Calculated properties

| Formula | Symmetry | System | Functional | Remark | Result |
|---|---|---|---|---|---|
| Sb_5 cluster on monolayer WS₂ | - | lowest form found, unreacted with the surface | GGA-PBEsol | the same calculation in r2SCAN+rVV10 missed its lab check | energy gain per atom on clustering of isolated adatoms (positive if clustering is favourable) 2.33 eV; E_(N−1) + E1 − EN (adsorbed clusters and isolated adatom) 1.73 eV; Eb/n relative to isolated gas-phase atoms (positive = bound) 2.53 eV; dissociation energy into adsorbed 3-atom and 2-atom clusters 2.55 eV |
| CCC* ⟶ C2* + C* dissociation on the Si-terminated (111) facet of TiSi₂ (C54 phase) | - | - | rev-vdW-DF2 | this method missed its lab check; the surface itself rearranges | forward barrier Ea,fwd, referenced to the adsorbed reactant 1.24 eV |
| GaInO₄Zn | P2/m | diffusion of interstitial Cr, with its cations ordered, path: the lowest for long-range travel along one line, charge +3 | GGA-PBEsol | depends on the cell's size; a rival form or path lies close; the supercell may bias an open shell's anisotropy; not checked against measurements | minimum eigenvalue of ΔPij = Pij(saddle) − ⟨Pij(ground state)⟩, averaged over orientations, P being the elastic dipole tensor (positive for expansion) -10.5 eV; middle principal value of the elastic dipole difference between the transition state and the orientational average of the ground state, positive for expansion 1.3 eV; largest principal value of the saddle-point elastic dipole tensor relative to the orientationally averaged ground-state dipole tensor (positive for lattice expansion) 9.2 eV |
| Mg₅Tl₂ | Ibam | r2SCAN structure, axes c < a < b | HSE06 + Boltzmann transport with a constant mean free path | the same calculation in r2SCAN missed its lab check | ordinary RH (B ∥ a, B → 0, 295 K) -2.13 ×10⁻¹⁰ m³/C; ordinary Hall coefficient R0 at 295 K in a weak field parallel to b (negative for electron-like carriers) -1.00 ×10⁻¹⁰ m³/C; RH (ordinary, B → 0, B ∥ c, T = 295 K, negative if electron-like) 0.603 ×10⁻¹⁰ m³/C; orientationally averaged weak-field ordinary Hall coefficient at 295 K -0.842 ×10⁻¹⁰ m³/C |
| free-standing (110) slab of tetragonal (P42/nmc) Hf₀.₅Zr₀.₅O₂ with 6 cation layers | - | indexed on a 3.6 × 3.6 × 5.2 Å cell, Hf and Zr in alternate planes, at +1.5% biaxial strain, bare, held to its symmetry | PBEsol on r2SCAN+rVV10 geometries | not checked against measurements | bulk energy difference ΔE (equally strained parent crystal minus unstrained monoclinic P21/c) 130.2 meV per cation |
| Hg₃La | P6₃/mmc | r2SCAN structure | HSE | - | (ρ₀λ)_a, constant mean free path 16.7 ×10⁻¹⁶ Ω m²; (ρ₀λ)_c, constant mean free path 15.8 ×10⁻¹⁶ Ω m²; resistivity-mean free path product ρλ in the constant-λ approximation (from the orientationally averaged conductivity) 16.4 ×10⁻¹⁶ Ω m² |
| homogeneous gas-phase silylation step TiF₄ + Si₂H₆ → Ti(SiH₃)F₃ + SiH₃F | - | - | ωB97X-D3(BJ) | - | activation entropy at 298 K and 1 bar relative to the separated reactants on the singlet surface -153.1 J/(mol K); ZPE correction to the singlet barrier height measured from the isolated reactants 6.5 kJ mol⁻¹ |
| non-crystalline HfO₂ with 6.7 surface OH groups per square nanometer | - | reaction [C4H9O3P]H* + Hf(NEtMe)4 → [C4H9O3P]Hf(NEtMe)3* + HNEtMe (Hf(NEtMe)4 = tetrakis(ethylmethylamido)hafnium) at a full inhibitor layer of butylphosphonic acid (bound by BuPO3H2 + OH* → PC4H10O3* + H2O; 3.3 per nm²), less one molecule per cell,, 1.19 nm² cell | optB88-vdW//r2SCAN+rVV10 | not checked against measurements; one patch of a glass that a learned potential made; other bonds change too | ΔE, separated reactants → adsorbed products -1.40 eV |
| gaseous MnO2Cl | - | name: chlorodioxomanganese | ωB97M-V without VV10//ωB97X-D3(BJ) | a ground state's spin is unsure | μ_tot 0.06 D |
| COOH* dissociation to CO₂* + H* at the (211) surface of iridium | - | - | rev-vdW-DF2 | - | length of the breaking O-H bond in the transition state 1.42 Å; ν‡ (magnitude of the imaginary frequency, fixed slab) 1533 cm⁻¹; net atomic Bader charges summed over the adsorbate in the transition state -0.37 e; change in forward activation energy on including zero-point energy -0.21 eV |
| 4H-CSi | - | diffusion of interstitial Ta, path: the lowest for long-range travel within one plane, charge 0 | HSE | not checked against measurements | migration energy 1.99 eV |
| rupture of the silicon-silicon bond in SiH(OSiH₃)₂-SiH₃ (a molecular model of native oxide on Si) on attack by the OH⁻ ion in water | - | 3 further explicit waters, etchant at 1 mol/L, associative path | LC-ωPBE-D3(BJ)/SMD//B3LYP-D4 | this method missed its lab check; the change with temperature is unreliable; rough, as its top isn't a saddle | log10 k (Eyring, per bond, k in s⁻¹, 80 °C, 1 M etchant) 4.8 |
| OZn | - | Sb_Zn, charge +1, atom: Sb with 4 O at 2.04 to 2.13 Å, part of the defect | PBEsol ΔSCF on r2SCAN geometries | such values missed their lab check, which had only other elements; less sure, as charge may have moved towards the hole | Sb 3d core-level shift with respect to Sb_Zn in the +3 charge state -1.63 eV |
| gas-phase ion-pair formation e⁻ + SiMe2(OMe)2 → SiMe2(OMe)⁺ + OCH3⁻ + e⁻ | - | - | B2GP-PLYP-D3(BJ)//ωB97X-D3(BJ) | not checked against measurements | 0 K thermochemical threshold energy 9.59 eV |
| methylated amorphous SiO2 (a model of SiOCH), with 2.8 Si-CH3 and 1.4 OH per nm² | - | reaction [C4H12NSi]* + Ru(C6H6)(chd) → [C4H12NSi]Ru(C6H6)* + chd (Ru(C6H6)(chd) = (benzene)(1,3-cyclohexadiene)ruthenium) at a full inhibitor layer of bis(dimethylamino)dimethylsilane (bound by SiMe2(NMe2)2 + H* → SiC4H12N* + C2H7N; 0.7 per nm²), 1.45 nm² cell, gas at 10 Pa | transition-state theory on optB88-vdW//r2SCAN+rVV10 | not checked against measurements; from a constrained structure, not a true saddle; one patch of a glass that a learned potential made; the products lie above the transition state; the slab may have a lower form; with estimated vibrations | log10 of the site-normalized net reaction rate in s⁻¹ at 150 °C, with competing channels neglected -22.3; log10 of the site-normalized net reaction rate in s⁻¹ at 250 °C, with competing channels neglected -17.8; log10 of the site-normalized net reaction rate in s⁻¹ at 350 °C, with competing channels neglected -15.0 |
| aqueous-phase ligand exchange equilibrium [Fe(NH₂OH)(H₂O)₅]³⁺ + NH₂OH ⇄ [Fe(NH₂OH)₂(H₂O)₄]³⁺ + H₂O | - | ligand, in any protonation state: hydroxylamine | LC-ωPBE-D3(BJ)/SMD//B3LYP-D4 with no outer waters | the same calculation in ωB97M-V/SMD missed its lab check; the method's mean absolute error on like measurements is 8.8 log units | log₁₀ K_bind (25 °C) 7.1 |
| S at the Σ3 (112)[1-10] symmetric tilt grain boundary in fcc Cu | - | substituting for Cu 1.1 Å from the boundary plane, one solute atom per 0.63 nm² | r²SCAN | this method missed its lab check | impurity segregation energy with respect to the substitutional position in bulk Cu (negative = attractive) -0.50 eV |
| dissociation of adsorbed Ti(NH₂)I₄ into adsorbed Ti(NH)I₄ and H on the N/Ti-terminated TiN(100) surface | - | - | r2SCAN+rVV10//rev-vdW-DF2 | this method puts whole depositions too far uphill | reaction energy with each species adsorbed separately 0.60 eV |
| water-induced splitting of the Si–N linkage of Si(OH)₂F-NHSiH₃ (a molecular model of silicon nitride) in aqueous media | - | 3 further explicit waters, in pure water, associative path | r2SCAN-D4/SMD//B3LYP-D4 | this method missed its lab check; ωB97M-V's Si-N barriers are far below those from measured etch rates | effective activation Gibbs energy at 25 °C (maximum rise above the lowest preceding minimum, reactants included) 42.5 kJ mol⁻¹; log₁₀(k_TST/s⁻¹) per bond (pure H₂O, 25 °C) 5.4 |
| (0001) face of bare cobalt | - | ordered monolayer of the alkyne C6H10 (R-C≡CH → RCC* + ½ H2, R = butyl), 4.76 molecules per nm², 1 per cell | r2SCAN+rVV10 on rev-vdW-DF2 geometries | this kind of calculation missed its lab check; such changes were mostly too negative | WF shift vs. uncoated substrate -1.46 eV |
| H₂O_ads + O_ads → 2 OH_ads over TaSi₂(101̄2) with Si termination | - | - | optB88-vdW//rev-vdW-DF2 | the same calculation in rev-vdW-DF2 missed its lab check; the surface itself rearranges | energy barrier measured from the isolated adsorbed reactants 0.21 eV |
| Si(100)-(2×1), with one H on each dimer atom | - | reaction Si-H* + HfBr4 → Si-HfBr3* + HBr (ligand exchange on a hydrogen-ended surface), 1.18 nm² cell | RPBE//r2SCAN+rVV10 | not checked against measurements | binding energy before reaction (negative if bound) 0.52 eV; reaction energy with both reactants and products at infinite separation 1.86 eV; reaction energy from separated reactants to adsorbed products, before desorption 2.16 eV; energy cost of desorbing the gaseous product from the surface -0.30 eV |
| gaseous AsOBr3 | - | name: tribromooxoarsenic | ωB97M-V without VV10//ωB97X-D3(BJ) | not checked against measurements | static electronic polarizability (αxx + αyy + αzz)/3 15.0 Å^3 |
| *SiCl₄ → *SiCl₃ + *Cl on NbSi₂(101̄2) (Si-terminated) | - | - | harmonic transition-state theory on r2SCAN+rVV10//rev-vdW-DF2 | the same calculation in rev-vdW-DF2 missed its lab check on barriers | log10 of the forward rate constant in s⁻¹ at 200 °C 6.7; log10 of the forward rate constant in s⁻¹ at 300 °C 7.7; log10 of the forward rate constant in s⁻¹ at 400 °C 8.3; log10 of the reverse rate coefficient in s⁻¹ per surface site at 300 °C, for unit coverages of the reacting species -1.8; log10 of the reaction probability per gas-surface collision at 300 °C -4.8 |
| gaseous VO⁺ | - | triplet, cation of: vanadium monoxide | ωB97X-D3(BJ) | - | zero-point energy 0.074 eV; harmonic vibrational frequency 1198 cm⁻¹ |
| bare ruthenium(0001) | - | reaction Ru(tmm)(CO)3 → C7H5O3Ru* + H* (by C-H scission; Ru(tmm)(CO)3 = tricarbonyl(trimethylenemethane)ruthenium) at a full inhibitor layer of N,N-dimethylaniline (bound by PhNMe2 → C8H10N* + ½ H2; 1.9 per nm²), 1.57 nm² cell, gas at 10 Pa | transition-state theory on rev-vdW-DF2//r2SCAN+rVV10 | not checked against measurements; assumes that the H is carried off; the inhibitors move aside, over an unknown barrier; with estimated vibrations | log10 of the site-normalized net reaction rate in s⁻¹ at 150 °C, with competing channels neglected -15.8; log10 of the site-normalized net reaction rate in s⁻¹ at 250 °C, with competing channels neglected -13.0; log10 of the site-normalized net reaction rate in s⁻¹ at 350 °C, with competing channels neglected -11.1 |
| α-MoO₃ (010), clean surface | - | etch step ClF3(g) → ClF2 (on 1 O) + F (on 1 Mo) (ClF3 breaking its Cl-F bond), 1.29 nm² cell | HSE06-D3(BJ)//r2SCAN+rVV10 | not checked against measurements; the slab may be too thin | initial-state adsorption energy E_ads (negative values indicate binding) -0.23 eV; energy of the product relative to the separated reactants 0.20 eV |
| aqueous cleavage of the Si-Si bond of SiH(NH2)2-SiH3 (a cluster model of silicon-rich nitride) by HF2⁻ | - | 3 further explicit waters, etchant at 1 mol/L, associative path | r2SCAN-D4/SMD//B3LYP-D4 | this method missed its lab check; in ωB97M-V/SMD it lies below a neighboring minimum, so is no barrier from that side | ΔG of TS1 for Si-F bond formation at 25 °C with respect to the separate reactants 25.5 kJ mol⁻¹ |
| shorted capacitor of polar (Pca21) Hf0.5Zr0.5O2 (001) on Ti-ended TiN(111) and under W(110) | - | 8 cation planes thick, ordered alloy, rock-salt TiN and bcc W strained to fit the film, abrupt single-domain model, polarization counted from cubic fluorite | RPBE on r2SCAN+rVV10 geometries | not checked against measurements; such voltages were far off in lab checks, mostly with the wrong sign | top-minus-bottom electron barrier asymmetry at D = 0, expressed as a voltage 0.74 V |
| trisilylamine adsorbed on Si0.5Ge0.5(100), with OH on each dimer's Si and H on its Ge, on alternate sides of the row | - | coverage 0.82 per nm², intact | RPBE-D3//r2SCAN+rVV10 | not checked against measurements; one random arrangement of the alloy | binding energy to the surface (negative if bound) -0.55 eV |
| gas-phase dissociative electron attachment e⁻ + RhCp(OH2) → RhCp⁻ + H2O | - | - | r2SCAN-D4//ωB97X-D3(BJ) | not checked against measurements | 0 K thermochemical threshold energy -0.10 eV |
| tetragonal P42/nmc phase of Hf₀.₅Zr₀.₅O₂ with La on 6.25% of the cation sublattice, 1.56% of O sites vacant for charge compensation and a further 3.12% vacant without compensation | - | stress-free, one quasi-random Hf15Zr15La2O61 cell | HSE | not checked against measurements; the tetragonal cell is distorted, and is tetragonal only on average | shortest pseudocubic lattice parameter 5.107 Å; intermediate axis length of the pseudocubic unit cell 5.116 Å; long-axis lattice parameter of the pseudocubic cell 5.202 Å |